Formula, Space group, System, Theory, Remark, Result
xenon difluoride, "I4/mmm, no. 139", -1.5% uniaxial strain along [001], LDA, -, electron effective mass m* 0.95 mₑ
MgLa2SnO6, R-3, -, HSE06, -, computed E_g^dir 6.153 eV
YSeH, "P-6m2, no. 187", -, HSEsol, -, computed band-gap energy 2.18 eV
Fe2NiPdTe8, "C2/m, no. 12", -, GAM, -, net magnetization 0.21 μB per atom
Ti4CrMoFe2, "P4/mmm, no. 123", -, MS-B86bl, "doubtful: the cells may be in different spin or electronic states, so their differences needn't come from the stated change", density of states within about 0.2 eV of the Fermi energy 1.005 states/eV per atom
ordered KAlI0.5Br2.5, "P1, no. 1", on the lattice of K2In2IBr5, M05-2X, -, computed band-gap energy 4.45 eV
ordered Sn0.5Si0.5SSe, "C2/m, no. 12", -, r²SCAN+D3(BJ), -, lattice constant a 13.60 Å; cell length b 3.539 Å; lattice constant c 6.218 Å; ρ 4.506 g/cm3; avg. NN distance r_NN 2.448 Å; lattice parameter β (conventional cell) 114.7 degrees
Mg2AgAl, "P63/mmc, no. 194", -, SevenNet-l3i5 (machine-learned potential), -, minimum optical phonon frequency ω_min at the Γ point (imaginary modes negative) 28.59 cm-1
CS14, R-3m, at 4.5 GPa, r²SCAN0, -, computed band-gap energy 4.11 eV
Zn5HgSe6, "P1, no. 1", -, Stillinger-Weber (force field), doubtful: it relaxed to a cell whose proportions differ from the given one's by over 8%, average volume per atom 22.3 Å3/atom
PdAuAg2Sn6, P2, -0.8% uniaxial strain along [100], r2SCAN, -, lattice constant a 5.913 Å; cell length b 6.561 Å; lattice constant c 6.624 Å; ρ 8.733 g/cm3; avg. NN distance r_NN 2.778 Å; smallest first-neighbour distance of tin 2.736 Å
ordered Ti0.75Zr0.25Ru, "C2/m, no. 12", -, PBEsol, -, B_0 221 GPa
Li3AgY4Se8, "P-3m1, no. 164", -, HSE12s, -, computed E_g^dir 1.992 eV
Zn3Al3Si2TaO14, P321, -, r²SCANh, -, computed E_g^dir 5.131 eV
Na3LaCl6, "R3, no. 146", -, SCAN, doubtful: it includes the strain energy of another functional's geometry, heat of formation -2.34 eV atom⁻¹
Rb2NiF5, "P4/mmm, no. 123", no spin, PBEsol, -, computed band-gap energy 0.00 eV
MnSe, P63/mmc, spins 90° spiral, HISS, -, maximum site-projected spin moment 4.392 μB
ordered In0.25Ga0.5Al0.25As, "I-4, no. 82", -, PBEsol, -, average volume per atom 24.0 Å3/atom
ordered HgGe0.5Si0.5As2, "Fmm2, no. 42", -, PET-OMat-S (machine-learned potential), -, average volume per atom 26.1 Å3/atom
NaAuH2S2, Pm, -, r2SCAN, -, lattice constant a 3.853 Å; cell length b 4.391 Å; lattice constant c 6.186 Å; ρ 4.541 g/cm3; avg. NN distance r_NN 1.751 Å; lattice parameter β (conventional cell) 91.24 degrees
ordered Mg0.4Zn0.6Se, "Imm2, no. 44", -, r2SCAN, -, heat of formation -1.09 eV atom⁻¹
NaZnP, "P-6m2, no. 187", -, BEEF-vdW, doubtful: the result may have an error that comes from the set-up or the analysis, minimum optical phonon frequency ω_min at the Γ point (imaginary modes negative) 47.60 cm-1
RhPt2NiAl4, "Cmmm, no. 65", -, r2SCAN, -, ρ 10.19 g/cm3; avg. NN distance r_NN 2.551 Å; lattice constant a 6.109 Å; cell length b 12.09 Å; lattice constant c 2.911 Å; average distance from the Rh site to its 14 nearest neighbors 2.753 Å
Ni3RhPt4, "I4/mmm, no. 139", -, PBEsol, -, average volume per atom 13.3 Å3/atom
Ir3CuAl4, "P2/m, no. 10", -, MACE-MPA-0 (machine-learned potential), -, average volume per atom 13.8 Å3/atom
YNi3Al2, Cmmm, -, PET-OMat-S (machine-learned potential), -, B_0 122 GPa
Nb2ZrSe4Te2, "P-3m1, no. 164", -, r2SCAN, -, density of states within about 0.2 eV of the Fermi energy 0.532 states/eV per atom
Zr2CrMnCo2, "Cmcm, no. 63", +3% biaxial strain in the (100) plane, r2SCAN, doubtful: it relaxed to a cell whose proportions differ from the given one's by over 8%, density of states within about 0.4 eV of the Fermi energy 0.734 states/eV per atom; spin polarization P close to the Fermi level -2.87 %; maximum site-projected spin moment 3.241 μB; total energy per atom referenced to zero strain 19.91 meV per atom; average in-plane stress (σ_xx + σ_yy)/2 (tensile > 0) 6.752 GPa
Ca3CuN2O, "P4/mmm, no. 123", -, HSE06, -, B_0 96 GPa
Hf2ZrScNb4, "Cm, no. 8", -, PET-OMAD-S (machine-learned potential), -, average volume per atom 19.6 Å3/atom
Zr4SnC2Sb, P-6m2, -, LDA, doubtful: it includes the strain energy of another functional's geometry, heat of formation -0.89 eV atom⁻¹
Hf3VO8, "P-4m2, no. 115", -, SCAN, doubtful: it includes the strain energy of another functional's geometry, heat of formation -3.48 eV atom⁻¹